DFT results

formula; symmetry; case; functional; remark; total energy with respect to the P3m1 configuration with 20% unlike-atom pairs [meV/atom]
trigonal W₂MoSiC₄; P3m1, no. 156; P3m1 ordering, 10% unlike pairs; HSE06 hybrid DFT; doubtful: it includes the strain energy of another functional's geometry; -39.47
trigonal magnesium cadmium zinc sulfide (Mg₂CdZnS₄); P3m1, no. 156; P3m1 ordering, 30% unlike pairs; PBEsol+D3(BJ); doubtful: it includes the strain energy of another functional's geometry; 1.229
MgCd2HgTe4; P3m1; P3m1 order with 10% unlike pairs; r2SCAN meta-GGA; -; -0.895
trigonal WTiSi₂C₄; P3m1, no. 156; P3m1 ordering, 40% unlike pairs; HSE06 hybrid DFT; doubtful: it includes the strain energy of another functional's geometry; 74.96